bare GaN (10-10) substrate, W atom (in F5W; bonded to 5 F, and to N of the surface) of the adsorbed product of the step WF6 → WF5* + F*, surface concentration Γ = 1.01 nm⁻²
functional: r2SCAN ΔSCF on r2SCAN+rVV10 geometries
remark: not checked against measurements; the product may have lower forms; less sure for a transition metal in a compound
initial-state part of the W 4f7/2 shift (relative to W bonded to 6 F in gaseous WF6): -1.55 eV